Calculated properties

formula  symmetry  system  functional  remark  result
cobalt monosilicide  P213, No. 198  suspended (100)-oriented film, 1.75 nm in thickness,, 32 atomic layers, both surfaces ending in Co/Si, truncated 0.87 Å above the next Co/Si layer, ordered top-side O adsorbate layer, 5.2 × 10¹⁴ atoms/cm²  r²SCAN  magnetic here, unlike the bulk, perhaps spuriously  relaxed d_1,2 (top layer = 1) 0.005 Å; relaxed d_2,3 (top layer = 1) 0.416 Å; relaxed d_3,4 (top layer = 1) 0.511 Å
Cl_ad on the S-terminated surface of free-standing monolayer MoSSe (Janus 2H)  -  -  dielectric-dependent range-separated hybrid r2SCAN  such values missed their lab check  trap level Et − Ev (+/0) 0.88 eV; trap depth Ec − Et (+/0) 1.72 eV; ε(+1/0) − E_vac -5.46 eV; trap level Et − Ev (0/−) 1.74 eV; trap depth Ec − Et (0/−) 0.85 eV; ε(0/-1) − E_vac -4.59 eV